{"compound": "RbCuO", "space_group": "I4/mmm", "system": "substitutional N impurity at the O site, 25% N-doped", "method": "PBE0", "remark": "doubtful", "calculated max. energy gap near EF [eV]": 2.634}
{"compound": "Cd3ZnS2Se2", "space_group": "Pm", "system": "under +1.2% of biaxial strain in the (001) plane (on the ordered crystal's own axes)", "method": "DFT-PBE", "calculated max. energy gap near EF [eV]": 0.881, "calculated energy gap between occupied and unoccupied states [eV]": 0.881}
{"compound": "GeSi2", "space_group": "Cm", "system": "neutral interstitial Ge, 36-atom supercell", "method": "RPBE", "calculated max. energy gap near EF [eV]": 0.245, "calculated energy gap between occupied and unoccupied states [eV]": 0.000}
{"compound": "Mo2S3Se", "system": "P substituting for S (site 2 of 3) in a sheet, 8.33% P", "method": "DFT-PBEsol", "remark": "doubtful: the moment doesn't fit the electron count, so bands are partly filled on this k-mesh", "calculated max. energy gap near EF [eV]": 1.600, "calculated energy gap between occupied and unoccupied states [eV]": 0.000}
{"compound": "In4NPAs2", "space_group": "P1", "system": "neutral O interstitial defect, 32-atom supercell", "method": "r²SCAN0+D4", "remark": "doubtful: the step to a band edge, which was taken from another method's bands, may not hold here", "calculated max. energy gap near EF [eV]": 0.431, "calculated energy gap between occupied and unoccupied states [eV]": 0.431}
{"compound": "ZrO2", "space_group": "P4_2/nmc", "system": "substitutional Bi impurity at the Zr site, on 1 of 8 sublattice sites", "measured": "undoped ZrO2 (tetragonal, P42/nmc): band gap = 5.8 eV", "method": "DFT-PBEsol", "calculated max. energy gap near EF [eV]": 2.977, "calculated energy gap between occupied and unoccupied states [eV]": 0.145}
{"compound": "Se", "space_group": "P3_121", "measured": "band gap = 1.8 eV (grey (trigonal))", "method": "DFT (LDA)", "calculated max. energy gap near EF [eV]": 0.310, "calculated energy gap between occupied and unoccupied states [eV]": 0.310}
{"compound": "WMoS3Se", "space_group": "R3m", "system": "substitutional Sb impurity at the Se site, -1.5% biaxial strain in the (0001) plane (indexed on the ordered cell), 1 in 4", "method": "rSCAN", "remark": "doubtful: the moment doesn't fit the electron count, so bands are partly filled on this k-mesh", "calculated max. energy gap near EF [eV]": 0.712, "calculated energy gap between occupied and unoccupied states [eV]": 0.000}